| crystal | theory | a [Å] | unit-cell parameter c [Å] | measured |
|---|---|---|---|---|
| fct iron platinum | r2SCAN meta-GGA | 2.732 | 3.726 | a = 2.72, c = 3.72 Å (tetragonal, primitive tetragonal cell, X-ray powder diffraction) |